First-principles data

AM05 run on NaH (space group Fm-3m), neutral H vacancy, 54-atom cell finished: net μ_spin per cell = 1 Bohr magnetons, largest on-site spin moment = 0.122 Bohr magnetons
r2SCAN50 run on ordered Cd0.25Zn0.75Te (space group P1, no. 1), neutral Cd-on-Zn antisite (site 2 of 3), calculated in a cell of 32 atoms finished: calculated maximum gap around the Fermi energy = 4.504 eV, calculated electronic gap between occupied and empty levels = 4.504 eV
HSE run on Y3CoTe (space group P21/m, no. 11), (110) facet, d_slab = 10.4 Å (remark: doubtful: it includes the strain energy of another functional's geometry) finished: surface energy per unit area = 1.09 J/m²
HSE run on dihafnium sulfide (Hf2S) (space group P-3m1, no. 164), (11-20) facet, d_slab = 5.1 Å (remark: doubtful: it includes the strain energy of another functional's geometry) finished: surface energy per unit area = 1.84 J/m²
HSE run on Nb4VSn2 (space group R-3m, no. 166), (0001) facet, d_slab = 13.1 Å finished: net magnetic moment μ = 0.07 μ_B/atom
SevenNet-l3i5 (machine-learned potential) run on MgTi4N5 (space group Immm, no. 71) (remark: without LO-TO splitting) finished: highest phonon wavenumber at q = 0 (without LO–TO splitting) = 581 1/cm
GGA-PBEsol run on Cr2Rh3Pt4 (space group C2/m) (remark: not the ground state) finished: volume = 13.8 A^3/atom
r²SCAN run on CdAl4As4Se (space group R3m), (11-20) surface, 4.0 Å film finished: surface energy per unit area = 0.58 J/m²